Computed values

Ru$_{2}$NbTi (P4/mmm) by DFT-PBE -> lowest optical phonon at the zone centre (negative if imaginary) 135.0 cm⁻¹
NiNbSi (F-43m) by DFT-PBEsol -> lowest optical phonon at the zone centre (negative if imaginary) 260.9 cm⁻¹
WCuKN$_{2}$ (P-4m2) by PET-OMat-S (machine-learned potential) -> lowest optical phonon at the zone centre (negative if imaginary) 45.60 cm⁻¹
In$_{2}$PtLi (Fm-3m) by DFT-PBEsol -> lowest optical phonon at the zone centre (negative if imaginary) 113.8 cm⁻¹